DFT results

With PBE+D3, averaged at 300 K, we obtain for orthorhombic Ca$_2$BiO$_2$Br$_3$ (Cmcm) a mean hole effective mass m$_h$* of 2.39 m_0.

With a calculation of effective masses (r2SCAN on HSE06's structure, without spin-orbit coupling), we obtain for triclinic In$_2$O$_2$(CO$_3$) (P1) a mean hole effective mass m$_h$* of 4.02 m_0, a m*$_{DOS}$,e of 0.35 m_0, a m*$_e$ along the lightest axis of 0.33 m_0, a largest principal value of the conduction-band effective mass tensor of 0.38 m_0, a CB to CB+1 separation ΔE at the CBM k-point of 3.29 eV and a DOS effective mass m$_d$* for holes of 4.66 m_0.